Computed values

Q: What does r²SCAN give for the (110) surface of Co2MnGe (space group Fm-3m) (slab: large)?
A: The energy of adsorption of N2 (r²SCAN meta-GGA) is -0.77 eV.